Compound; Space group; System; Theory; Remark; Mean outward displacement of first-shell atoms from the defect site [Å]; Maximum change in position of a host atom [Å]
Ta₄Co₂N (tantalum cobalt nitride); Fd3̄m; neutral V_Co defect, 28-atom simulation cell; DFT-PBE; -; -0.006; 0.197
ordered Zr₀.₂₅Ti₁.₇₅N; Amm2; neutral V_Ti defect (site 2 of 4), 24-atom simulation cell; DFT-PBE; -; 0.040; 0.127
galena (PbS); Fm-3m; neutral Pb-on-S antisite, 32-atom cell; DFT-PBE; -; 0.127; 0.127
ThRu3B2; P6/mmm; neutral Th vacancy, 36-atom cell; DFT-r2SCAN; -; -0.042; 0.561
BaPd₂As₂ (barium palladium arsenide); P2/m; neutral V_Pd defect, 30-atom simulation cell; DFT-PBEsol; -; -0.025; 0.067
NaCuAs (sodium copper arsenide); P6₃/mmc; neutral V_Na defect, 24-atom simulation cell; DFT-PBE; -; -0.010; 0.032
wurtzite CdS; -; neutral V_S defect, 36-atom simulation cell; DFT-PBEsol; -; -0.402; 0.658
Ga3AlPAs3; R3m; neutral P-on-As antisite (next to 1 Al and 3 Ga), 32-atom cell; DFT-PBEsol; -; -0.057; 0.076
ordered Sn₀.₅Si₂.₅N₄; Pm; neutral V_Si defect (site 4 of 5), 28-atom simulation cell; DFT-r2SCAN; doubtful: the cell, or its vacuum, may be too small for this result; 0.503; 0.848
spinel Zn₂SnO₄; Fd3̄m; neutral V_Zn defect, 28-atom simulation cell; DFT-r2SCAN; -; 0.165; 0.249
Ge3Si4; Cm; neutral Si-on-Ge antisite (site 3 of 6), 42-atom cell; DFT (LDA); -; -0.038; 0.041
KAuF₄ (potassium gold fluoride); I4/mcm; neutral V_K defect, 24-atom simulation cell; DFT-PBE; -; 0.113; 0.203
ordered Sc₀.₅In₀.₂₅Al₀.₂₅N; R3̄m; neutral Sc_In defect, 32-atom simulation cell; DFT-PBEsol; -; -0.042; 0.044
BAl₃P₂As₂; P3m1; neutral V_P defect (next to 4 Al), 32-atom simulation cell; DFT-r2SCAN; -; -0.149; 0.235
Be₃ZnO₄ (beryllium zinc oxide); Amm2; neutral V_Zn defect, 32-atom simulation cell; DFT-PBE; -; -0.007; 0.222
Mn₃NiF₈ (manganese nickel fluoride); P2/m; neutral V_Mn defect (site 2 of 2), 24-atom simulation cell; DFT-PBEsol; -; 0.198; 0.312